First-principles data

Within one-shot HSE06 on r2SCAN+rVV10 orbitals and geometries, a polar o-phase (Pca21) ZrO2 (001) film with 6 layers of metal ions and vacuum on both sides (polar axis along c, under -1.5% biaxial strain, 1 OH⁻ adsorbed on the positive surface and 1 H⁺ on the negative surface per 26 Å² cell) (remark: not checked against measurements; rough, as the bare film leaves this phase) is found to have an energy change from the bare film (per pair of charges put on the faces, taking up H2O, negative if favorable) of -0.721 eV.
Within HSE06 on r2SCAN+rVV10 geometries, a freestanding (110)-oriented tetragonal HfO2 (P42/nmc) thin film with a thickness of 6 cation layers (indices referred to a 3.6 × 3.6 × 5.2 Å cell, 2 O adsorbed as peroxide per 26 Å² surface cell on each side) (remark: not checked against measurements; the bare film was held to its symmetry) is found to have an energy change from the bare film (per O added as a peroxide, taking up O2, negative if favorable) of 0.123 eV and a change in ionisation energy from the bare film (from the bulk band edge, mean of both faces) of 0.19 eV.